Simulation summary

Crystal, Space group, System, Theory, Remark, ΔE_f [eV atom⁻¹]
In6NSb5, "Pmmm, #47", -, HSE06, doubtful: it includes the strain energy of another functional's geometry, 0.35
Ba4PBiO, "I4mm, #107", -, MACE-MPA-0 (machine-learned potential), -, -1.46
Cu5NiMo, "Cm, #8", -, r²SCAN, -, 0.18
WHfS2Te2, P-3m1, -, LDA, doubtful: it includes the strain energy of another functional's geometry, -0.68
Zn12ZrHfY2, "P-6m2, #187", -, MACE-MPA-0 (machine-learned potential), -, -0.28
SrScAuSe3, P21/m, -, PBEsol, -, -1.40
SnP, "Cmc2_1, #36", -, r2SCAN+D3(BJ), -, 0.03
Ga4In2Te5Se, "Cm, #8", -, OFR2, doubtful: it includes the strain energy of another functional's geometry, -0.41
Co4AgAl5, P4/mmm, -, PBEsol, -, -0.51
Mo4NbTa3, "P4/mmm, #123", -, r²SCAN, -, -0.18
Co5Mo3, P4/mmm, -, MS-B86bl, not the ground state, 0.06
GaNbHf2, "Cmcm, #63", -, PBEsol, -, -0.27
AlIr6Y2, "C2/m, #12", -, MACE-MPA-0 (machine-learned potential), -, -0.60
AlZn3La, "I4mm, #107", -, PET-OMat-S (machine-learned potential), -, -0.39
VTaSSe3, "P3m1, #156", -, LDA, doubtful: it includes the strain energy of another functional's geometry, -0.85
TaTiNbW4Cr, R-3m, R-3m order with 100% unlike pairs, AM05, doubtful: it includes the strain energy of another functional's geometry, 0.02